DFT results

germania, (001)-oriented film, ca. 10 Å thick, outermost oxygen exchanged for tellurium | SCAN+rVV10 | ionization energy 5.72 eV
Pb2PdCl6 [P21/c], (001) surface, 16.1 Å film | PBEsol | ionization energy 6.30 eV
Hf4S7Se [Cm], sheet, 2 layers | rev-vdW-DF2 (remark: doubtful) | ionization energy 6.41 eV
(001) rock salt potassium bromide surface, d_slab = 13.1 Å | r2SCAN | ionization energy 6.27 eV; vs expt.: KBr (Fm-3m): ionisation energy = 8.37 eV (photoelectric threshold)
(11-20) Li2MgN2Zn surface [R3m, #160], d_slab = 8.7 Å | PBEsol | ionization energy 3.73 eV
BaBiCdF, (100)-oriented film, approximately 9 Å thick, indexed in the ordered unit cell, with As on the outermost Bi sites | HSE06 | ionization energy 2.85 eV
AlB2N3 [P63/mcm, #193], atomically thin sheet, thickness of 5 layers | HSE06 | ionization energy 6.03 eV
BaAgAsTe3 [P21/m], (110) surface, 11.6 Å film | TM | ionization energy 4.11 eV
(11-20) ordered Rb0.8K0.2H surface [R-3m, #166], d_slab = 6.2 Å | r2SCAN | ionization energy 3.33 eV
Cd2OS [I-42d], (110) surface, 7.7 Å film | MS2 | ionization energy 5.86 eV
(110) HNSr surface [Cmcm, #63], d_slab = 12.0 Å | SCAN | ionization energy 2.96 eV
(100) CTiV surface [I-4m2, #119], d_slab = 4.1 Å | r2SCAN | ionization energy 3.63 eV